harmonic transition-state theory on optB88-vdW//rev-vdW-DF2 predicts that the reaction CH3CHCHC* → CH3CCHC* + H* on Rh(111) (remark: the same calculation in rev-vdW-DF2 missed its lab check on barriers) has a log10 of the forward rate constant in s⁻¹ (200 °C) of 7.4, a log10 of the forward rate constant in s⁻¹ (300 °C) of 8.5, a log10 of the forward rate constant in s⁻¹ (400 °C) of 9.2 and a log10 of the backward rate constant in s⁻¹ (300 °C, per site at unit coverages) of 8.0.
HSE06 on r²SCAN geometries (VASP) gives Y solute atom at an In lattice site, coherent TB on (111), in InP (space group F-43m, cubic) (rotation-type twin, net charge 0, vs. the equivalent bulk site) (remark: not checked against measurements) a site energy (1.3 Å from the fault's middle towards the anion face, in hexagonal stacking) of -0.042 eV and a site energy (2.1 Å from the fault's middle towards the cation face, in cubic stacking) of -0.049 eV.